First-principles data

formula  space group  case  functional  remark  substitution energy [eV]
Sc3VRu4 intermetallic  P4/mmm, tetragonal  magnesium dopant on a scandium site (14-fold site), 1 in 12  mBEEF  doubtful: it includes the strain energy of another functional's geometry  1.2
Ta2CuAl5 intermetallic  P4/mmm, tetragonal  zinc dopant on a copper site, 1 in 4  DFT-HSE06  doubtful: it includes the strain energy of another functional's geometry  -0.7
iron oxide (Fe3O4)  I4_1/amd, tetragonal  iridium dopant on an iron site (6-fold site), 1 in 12  DFT-r2SCAN  -  2.3
Ag3PSe4  Pmn21  Ge substituting for Ag (site 2 of 2), 1 in 12  WC  doubtful: it includes the strain energy of another functional's geometry  0.6
Mg4STe3  Pmn2_1, orthorhombic  selenium dopant on a sulfur site, 1 in 4  SevenNet-l3i5 (machine-learned potential)  -  0.3
Bi2Sb2SeTe5  C2/m  Mn substituting for Bi, 1 in 6  r2SCAN+D3(BJ)  -  -0.3
Cd3Mg2S3Te2  Cm, monoclinic  antimony dopant on a sulfur site (site 2 of 3), 1 in 9  TM  doubtful: it includes the strain energy of another functional's geometry  2.3
Ca3Au9Sn2 intermetallic  C2/m, monoclinic  zirconium dopant on a calcium site (18-fold site), 1 in 6  DFT-PBEsol  doubtful  0.7
G-phase Al12Mn  -  lithium dopant on a manganese site, 1 in 4  r2SCAN-L  doubtful: it includes the strain energy of another functional's geometry  2.0
barium calcium telluride (Ba3CaTe4)  Cmmm, orthorhombic  antimony dopant on a tellurium site (next to 5 Ba and 1 Ca), 1 in 16  PET-OMat-S (machine-learned potential)  -  2.2
MoIr3 intermetallic  P6_3/mmc, hexagonal  iron dopant on a molybdenum site, 1 in 6  DFT-r2SCAN  -  0.7
titanium oxide (Ti4O5)  I4/m, tetragonal  lead dopant on a titanium site, 1 in 16  rMS-RPBEl  doubtful: it includes the strain energy of another functional's geometry  5.9